Task: estimate the r²SCAN on HSE06 geometries result for Mn on Ga's site in zinc-blende GaAs (F-43m) (charge 0, spin 2, about C3v symmetry, nucleus: Mn with 4 As at 2.50 to 2.52 Å, part of the defect and with the most spin) (remark: not checked against measurements).
Answer: nuclear quadrupole coupling constant of ⁵⁵Mn 24.4 MHz

Q: What does transition-state theory on RPBE with r²SCAN+rVV10's prefactor give for an isolated Ir adatom at the A step of stepped Au(111) (square microfacet) (remark: the same calculation in r2SCAN+rVV10 missed its lab check on barriers; the adatom is metastable, as it's lower once it enters or rearranges the surface; the prefactor is assumed, and may be tenfold off)?
A: The adatom jump rate per path on the terrace at 25 °C is 2.7e+08 s⁻¹, the adatom jump rate per path on the terrace at 100 °C is 1.8e+09 s⁻¹, the adatom jump rate per path on the terrace at 250 °C is 1.5e+10 s⁻¹ and the adatom jump rate per path on the terrace at 400 °C is 4.9e+10 s⁻¹.

Task: estimate the r²SCAN+rVV10 result for the initially bare rutile GeO2(110) surface at HCl coverage of 2.8 nm⁻² (cell area 1.07 nm²) (remark: from a provisional projection; sensitive to the slab's thickness).
Answer: average O-Ge back-bond ICOHP before surface modification (bonds that stay intact, surface O that receives 1 added H) -7.64 eV and ICOHP_avg,after of retained O–Ge back bonds for surface O coordinated by 1 added H -5.31 eV

Q: What does HSE06 on r²SCAN geometries give for a Zn atom (bonded to 5 O; to 4 O without the defect; 2.37 Å from the defect) at interstitial H (charge +1; as a hydroxyl; nearest metals Zn at 2.4 Å, Zn at 2.4 Å, Zn at 2.4 Å, Ga at 2.6 Å and Zn at 2.8 Å) in amorphous Ga-Zn oxide (Ga:Zn = 1:2) (remark: such values missed their lab check; a learned potential made the glass; includes a lasting rearrangement of the glass)?
A: The ⁶⁷Zn quadrupole coupling constant (C_Q) is -7.6 MHz.

Q: What does PBEsol (partly with r²SCAN force constants) + T-matrix and Boltzmann transport give for interstitial As in monoclinic HfO2 (P21/c) (charge +3, no free-carrier scattering, 1e20 defects/cm³, 300 K, relaxation-time approximation) (remark: the same calculation in r2SCAN missed its lab check on dopants that give free carriers; the defect's scattering is probably a little low; the host's anharmonic force constants fit less well than usual)?
A: The cut-off frequency below which phonon modes account for 50% of the lattice heat conduction is 1.9 THz and the phonon MFP at 50% thermal conductivity accumulation is 43 nm.

Q: What does r²SCAN+rVV10//rev-vdW-DF2 give for the reaction Al(CH3)2Cl* → Al(CH3)Cl* + CH3* on Al/Ir-terminated IrAl(110) precovered with 7.8 CH3 per nm² (A = 1.02 nm²) (remark: the same calculation in rev-vdW-DF2 missed its lab check on clean surfaces' barriers; the barrier may be too high, as the path starts above the reactants' lowest state; a structure isn't fully relaxed)?
A: The reaction barrier measured from the adsorbed reactant is 2.14 eV and the ETS relative to the gas-phase reactant is 1.38 eV.

Task: estimate the transition-state theory on rev-vdW-DF2//r²SCAN+rVV10 result for the reaction NH3(g) → NH2* + H* (dissociative adsorption; NH2 goes to the Ga atom and H to the P atom) at two bonded surface atoms (bare Ga and bare P) on bare GaP (110) surface (simulation cell of area 1.25 nm²) (remark: r2SCAN+rVV10 missed its lab check on barriers).
Answer: log10 of the reaction rate per free site (s⁻¹) from the gas phase at 1 Torr and 400 °C -1.6, log10 of the reaction rate per free site (s⁻¹) from the gas phase at 1 Torr and 550 °C -0.8, log10 of the reaction rate per free site (s⁻¹) from the gas phase at 1 Torr and 700 °C -0.2, log10 k for the surface reaction of the adsorbed reactant (k in s⁻¹, 400 °C) 0.0, log10 k for the surface reaction of the adsorbed reactant (k in s⁻¹, 550 °C) 2.3 and log10 k for the surface reaction of the adsorbed reactant (k in s⁻¹, 700 °C) 4.0

Task: estimate the PBEsol at r²SCAN's lattice result for an O substitutional on As in zincblende AlAs (F-43m, #216) (q = -1, point group Cs).
Answer: O–Al separation averaged over 2 neighbours of the defect's oxygen atom (64-site supercell, single-k-point sampling) 1.853 Å

Q: What does LAK ΔSCF on r²SCAN geometries give for an O atom (neighbours Zn at 1.96 Å (which has 4 O), Zn at 1.96 Å (4 O), Zn at 2.01 Å (4 O), Zn at 2.02 Å (4 O)) in amorphous Ga-Zn oxide (Ga:Zn = 1:5) (defect-free, quenched sample 7) (remark: not checked against measurements; a learned potential made the glass)?
A: The O 1s core-level binding energy shift relative to the O average in the defect-free film is -0.53 eV.

Task: estimate the DD-r²SCAN result for an Al substitutional on Zn next to the Zn vacancy in monoclinic InGaZnO4 (P2/m, #10) (ordered-cation model, N↑ − N↓ equivalent to 1 μB at q = 0 and 0 μB at q = -1) (remark: one charge is never the lowest (negative U)).
Answer: (0/1−) acceptor level above the valence band 1.51 eV and (0/1−) acceptor level below the conduction band 2.57 eV

Task: estimate the RPBE//rev-vdW-DF2 result for the surface reaction cyclo[CCHCHCHCHCH](ads) → cyclo[CCCHCHCHCH](ads) + H(ads) on Pt(111) (remark: not checked against measurements).
Answer: energy change of the surface reaction, each species adsorbed on its own -0.48 eV

Task: estimate the HSE06 hybrid DFT result for La on Ca's site next to a vacancy of Ca in CaF2 (Fm-3m) (in its lowest form at each charge) (remark: not checked against measurements).
Answer: Ω_rel for q = -1 with EF at the valence-band maximum 21.4 Å^3, defect relaxation volume in charge state -1 at EF = E_CBM 9.2 Å^3, lower bound over defect orientations of the formation energy change per unit tensile biaxial strain in the (001) plane, charge -1, Fermi level at VBM -172 meV/%, biaxial strain coefficient of the defect formation energy ((001) plane, tensile positive), highest value over all orientations, charge state -1, Fermi energy at the valence-band edge -149 meV/%, strain derivative of the defect formation energy for uniaxial stress along [110] (tensile strain positive), charge state -1, EF at the VBM, minimum over defect orientations -45 meV/% and maximum strain derivative of the defect formation energy over orientations, uniaxial tension along [110], charge state -1, Fermi level at the VBM -32 meV/%

Task: estimate the r2SCAN meta-GGA result for a Sr substitutional on Hf next to a Ti substitutional on Hf in HfZrO4 (Pc, #7) (polar orthorhombic phase, alternating Hf/Zr (001) layers, charge state -2).
Answer: q_Bader(O) for one atom 3.2 Å from the defect center -1.29 e, q_Bader(Zr) for one atom 3.4 Å from the defect center 2.64 e, q_Bader(O) for one atom 3.7 Å from the defect center -1.32 e, q_Bader(O) for one atom 3.8 Å from the defect center -1.34 e, q_Bader(O) for one atom 3.9 Å from the defect center -1.32 e and q_Bader(O) for one atom 4.0 Å from the defect center -1.33 e

Task: estimate the LAK on r²SCAN geometries result for an In atom (neighbours O at 2.05, 2.06, 2.06, 2.27 and 2.57 Å; H at 2.20 Å; nearest metal Ga at 3.18 Å; 2.2 Å from the defect) at an O vacancy holding one H (charge 0; as H on metal; the missing O was bonded to 1 In and 2 Ga; nearest metals Ga at 1.7 Å, Ga at 1.9 Å, In at 2.4 Å, Ga at 3.4 Å and Zn at 3.5 Å) in amorphous In-Ga-Zn-O (In:Ga:Zn = 1:4:1) (remark: a learned potential made the glass; it may ionize in a larger cell; this form is never the stable one in HSE06).
Answer: l = 0 component of the spin population in the atom's PAW augmentation sphere 0.008 electrons, p component of the local spin magnetization in the PAW sphere 0.009 electrons and d-orbital spin population in the atom's PAW sphere 0.003 electrons

Task: estimate the r2SCAN meta-GGA result for an O atom (bonded to 4 In; 2.81 Å from the defect) at interstitial H (charge -1; as a hydroxyl; nearest metals In at 2.5 Å, In at 2.6 Å, In at 2.8 Å, In at 2.8 Å and In at 3.0 Å) in amorphous In2O3 (a-In2O3) (remark: not checked against measurements; a learned potential made the glass; it may ionize in a larger cell; metals trap two of the electrons, and in HSE06 such forms are almost never as stable as charge +1; includes a lasting rearrangement of the glass; without the cell's charged background, about 0.2 eV higher per unit of positive charge; with the core hole its sign may differ).
Answer: initial-state ΔBE(O 1s) vs. the O mean in the defect-free film 0.14 eV and defect-induced initial-state shift in the O 1s binding energy of the same atom -0.33 eV

Task: estimate the r²SCAN+rVV10 result for the band of the wag of NH2 bonded to Al (mixed with the rock of NH2 bonded to Al; the higher in wavenumber of 2 such; one mode per cell) at the reacting site after the step N-H* + HfCl4 → N-HfCl3* + HCl on AlN(10-10) with NH2 and H coadsorbed one per site on all first-layer Al and N atoms respectively (simulation cell of 0.9 nm²) (remark: noisy force constants; the product may have lower forms).
Answer: harm. freq. 665 cm⁻¹

Task: estimate the r2SCAN meta-GGA result for an extra P atom in amorphous TiSi (relaxed from the largest voids, mean over sites) (remark: a learned potential made the glass).
Answer: Bader effective charge of P at its stable site, positive for electron loss -1.67 e, Bader volume of P at its equilibrium site 19.1 Å^3, magnetic moment of P at its equilibrium site 0 μ_B and d_min(P–X) at rest, X = any neighbouring atom 2.29 Å

Task: estimate the r²SCAN with HSE06 band edges result for an Ir substitutional on Mg in orthorhombic MgZnO2 (Pmc21, #26) (atomically ordered alloy) (remark: spin-orbit coupling matters here, and is left out; less sure for a partly filled d or f shell; the host's gap may be too narrow).
Answer: (2+/1+) double donor level above the valence band 1.72 eV, (2+/1+) double donor level below the conduction band 2.15 eV, (1+/0) donor level above the valence band 2.66 eV, (1+/0) donor level below the conduction band 1.20 eV, (0/1−) acceptor level above the valence band 3.72 eV and (0/1−) acceptor level below the conduction band 0.14 eV

Task: estimate the r2SCAN meta-GGA result for a Cd substitutional on Mo in orthorhombic Mo2C (Pbcn, #60).
Answer: partial charge on cadmium from Bader analysis 0.44 e, atomic magnetic moment of cadmium 0 μ_B, relaxation volume ΔV_rel 4.4 Å^3, minimum Cd-C distance 2.26 Å and minimum Cd-Mo distance 2.83 Å

Q: What does optB88-vdW//rev-vdW-DF2 give for the elementary step SiH3N(C(CH3)(NCH(CH3)2))(CH(CH3)2)* → SiH2N(C(CH3)(NCH(CH3)2))(CH(CH3)2)* + H* over Co(0001) (remark: the same calculation in rev-vdW-DF2 missed its lab check; the path may rise further; it probably has a faster way to split; only an estimate, as no saddle converged; further bonds break past the saddle)?
A: The ETS relative to the gas-phase reactant is -0.58 eV.

Task: estimate the HSE06 ΔSCF on r²SCAN+rVV10 geometries result for a C atom (in C4H10Ga; bonded to 3 H and C; one of 2 alike) of reacted GaEt3 (split into C4H10Ga (on Ge) and C2H5 (on Ge)) on bare Ge(100) slab with p(2×2) dimer buckling (surface concentration Γ = 0.78 nm⁻²) (remark: not checked against measurements; other products may be lower).
Answer: BE(C 1s) − BE(C 1s of C bonded to 3 H and C in gaseous GaEt3) -1.04 eV

Task: estimate the HSE06 hybrid DFT result for a vanadium substitutional on Al in zincblende AlP (remark: this method missed its lab check).
Answer: minimum stable charge state -1 e

Task: estimate the r2SCAN meta-GGA result for an O atom (bonded to 4 Zn; 3.12 Å from the defect) at an O vacancy holding one H (charge +1; as H on metal; the missing O was bonded to 2 In and 2 Zn; nearest metals Zn at 2.0 Å, In at 2.2 Å, Zn at 2.3 Å, In at 2.4 Å and In at 2.8 Å) in amorphous ternary oxide containing indium and zinc in a mole ratio of 1 to 5 (remark: such values missed their lab check; a learned potential made the glass; the sign means little, as η is near 1).
Answer: ¹⁷O quadrupolar coupling constant C_Q -3.02 MHz and EFG asymmetry parameter η 0.96

Task: estimate the HSE06 hybrid DFT result for a Si substitutional on B in h-BN (P63/mmc, #194) (at the measured lattice, charge 0, spin 1/2, about C3v symmetry, nucleus: N with 3 B at 1.45 Å, 3.08 Å from the atom with the most spin).
Answer: ¹⁴N isotropic hyperfine coupling constant 15.6 MHz, axial part b of the ¹⁴N hyperfine interaction (A∥ = a_iso + 2b) 3.73 MHz, ¹⁴N nuclear quadrupole coupling constant -0.20 MHz, EFG asymmetry parameter η 0.00, Voronoi spin population of the atom 0.085 electrons and local s-channel spin population (PAW-sphere projection) 0.006 electrons

Q: What does GGA-PBEsol give for cubic W (Pm-3n, #223) (A15-type, sheared along [010] on the (001) plane, remaining stresses relaxed to zero) (remark: the same calculation in r2SCAN missed its lab check)?
A: The τ_ideal (true shear stress, first peak) is 22.9 GPa.

Q: What does r²SCAN-D4//ωB97X-D3(BJ) give for dissociative electron capture by WCl5(NiPr2) in the gas phase giving WCl5 + NiPr2⁻ (remark: not checked against measurements)?
A: The thermodynamic threshold (T = 0 K) is 1.26 eV.

Q: What does harmonic transition-state theory on optB88-vdW//rev-vdW-DF2 give for the loss of one H atom from adsorbed MoO(OH)I2 to the Mo(111) surface, leaving MoO2I2* and H* (remark: the same calculation in rev-vdW-DF2 missed its lab check on barriers; a bond is so stretched that an adsorbate may be little more than its pieces)?
A: The log10 of the reverse rate constant in s⁻¹ at 300 °C, per site at unit coverages is -3.9.

Task: estimate the rev-vdW-DF2 on r²SCAN+rVV10 geometries result for one Ar atom in amorphous Y2Si2O7 (at one cell's bottleneck, in a ring of 3 Y, 3 Si and 6 O atoms, centred 1.81 Å from the nearest atom of the undisturbed glass, closest contact Ar to O 2.54 Å) (remark: not checked against measurements; a learned potential made the glass; bonds of the glass change).
Answer: gas permeation barrier, taken as the maximum insertion energy along the easiest path through the glass with respect to the free gas 4.00 eV and overall diffusion barrier along the optimal minimum-energy path (MEP) through the glass, referenced to the lowest-energy site 3.58 eV

Task: estimate the PBEsol + non-self-consistent spin-orbit coupling on rescaled r²SCAN geometries result for an unsupported (110) film with a thickness of 0.47 nm, made of cubic TaN (Fm-3m, #225) (number of atomic layers: 3, T: 300 K, transport axis: [1-10]) (remark: not checked against measurements; functionals differ widely on its moments).
Answer: ballistic conductance per unit width at E − EF = -0.2 eV 7.34 G₀/nm, ballistic conductance per unit width at E − EF = -0.1 eV 6.95 G₀/nm, ballistic conductance per unit width at E − EF = +0.1 eV 6.31 G₀/nm and ballistic conductance per unit width at E − EF = +0.2 eV 5.91 G₀/nm

Task: estimate the HSE06 hybrid DFT result for a Ge dangling bond (backed by two Si and one Ge) with added F near the interface of SiO2 on relaxed Si0.75Ge0.25(001) (1.4 Å into the Si0.75Ge0.25 from interface 1) (remark: one site in one model; shallow levels aren't counted; a lower structure may be missing).
Answer: equilibrium defect charge state across the full band gap of Si0.75Ge0.25 0.00 e

Q: What does GGA-PBEsol give for hexagonal SiC (P63mc, #186) (hexagonal wurtzite, tensile loading parallel to [10-10], cell otherwise free to deform)?
A: The true stress σ at a tensile strain of 15% is 51.9 GPa, the true stress σ at a tensile strain of 17.5% is 54.6 GPa, the true stress σ at a tensile strain of 18.6% is 54.6 GPa, the true stress σ at a tensile strain of 20% is 54.4 GPa and the true stress σ at a tensile strain of 22.5% is 49.5 GPa.

Task: estimate the PBEsol on HSE06 geometries result for a substitutional Au atom next to a substitutional S atom in diamond cubic Si (charge +1, spin 1, about C3v symmetry, nucleus: Si with 3 Si at 2.33 to 2.34 Å and 1 Au at 2.40 Å, 2.4 Å from the atom with the most spin, mean of 3 alike) (remark: the ground state is unsure).
Answer: Voronoi spin population of the atom 0.210 electrons